DFT results

Formula & Space group & Theory & Result \\
\hline
MnPd$_{15}$Sb$_4$ & P4/mmm, No. 123 & r2SCAN meta-GGA & per-atom electron population of the occupied Mn(3d) states 5.4; manganese 3d band centre (filled states only, Fermi level at zero) -3.18 eV; per-atom electron population of the occupied Pd(4d) states 9.4; palladium 4d band centre (filled states only, Fermi level at zero) -3.06 eV; per-atom electron population of the occupied Sb(5s) states 1.6; antimony 5s band centre (filled states only, Fermi level at zero) -10.11 eV \\
FeRhIrGa & F$\bar{4}$3m, No. 216 & r2SCAN meta-GGA & per-atom electron population of the occupied Ga(4s) states 1.2; gallium 4s band centre (filled states only, Fermi level at zero) -8.30 eV; per-atom electron population of the occupied Ga(4p) states 2.4; gallium 4p band centre (filled states only, Fermi level at zero) -4.89 eV \\
Ti$_3$Mn$_3$SiAs$_2$ & P$\bar{6}$2m, No. 189 & r2SCAN meta-GGA & per-atom electron population of the occupied Ti(3d) states 3.0; titanium 3d band centre (filled states only, Fermi level at zero) -2.26 eV; per-atom electron population of the occupied Mn(3d) states 5.8; manganese 3d band centre (filled states only, Fermi level at zero) -2.95 eV; per-atom electron population of the occupied Si(3p) states 3.4; silicon 3p band centre (filled states only, Fermi level at zero) -4.01 eV \\
ZrTi$_2$Cu & Immm, No. 71 & r2SCAN meta-GGA & per-atom electron population of the occupied Zr(4d) states 3.3; zirconium 4d band centre (filled states only, Fermi level at zero) -1.73 eV; per-atom electron population of the occupied Ti(3d) states 2.9; titanium 3d band centre (filled states only, Fermi level at zero) -1.20 eV; per-atom electron population of the occupied Cu(3d) states 9.6; copper 3d band centre (filled states only, Fermi level at zero) -3.51 eV \\
CaMnSnO$_4$ & Imma, No. 74 & r2SCAN+U & per-atom electron population of the occupied Mn(3d) states 5.2; barycentre of the filled part of the Mn 3d band referenced to the valence band edge E$_v$ -2.70 eV; per-atom electron population of the occupied Sn(5s) states 0.7; barycentre of the filled part of the Sn 5s band referenced to the valence band edge E$_v$ -7.66 eV; per-atom electron population of the occupied Sn(5p) states 0.9; barycentre of the filled part of the Sn 5p band referenced to the valence band edge E$_v$ -5.32 eV \\
Zr$_3$NiP$_2$ & Pnma, No. 62 & r2SCAN meta-GGA & per-atom electron population of the occupied Zr(4d) states 3.2; zirconium 4d band centre (filled states only, Fermi level at zero) -2.38 eV; per-atom electron population of the occupied Ni(3d) states 8.8; nickel 3d band centre (filled states only, Fermi level at zero) -2.68 eV; per-atom electron population of the occupied P(3p) states 3.8; phosphorus 3p band centre (filled states only, Fermi level at zero) -4.43 eV \\
Tl$_2$Y$_4$Cu$_4$S$_9$ & C2/m, No. 12 & r2SCAN meta-GGA & per-atom electron population of the occupied S(3p) states 4.8; barycentre of the filled part of the S 3p band referenced to the valence band edge E$_v$ -3.36 eV \\
GdIn & Pmmm & r2SCAN meta-GGA & per-atom electron population of the occupied In(5p) states 2.1; indium 5p band centre (filled states only, Fermi level at zero) -1.93 eV \\